Computed values

Q: What does GGA-PBEsol give for SnCd2Se3 (I4/mmm)?
A: The computed Eg is 0.00 eV.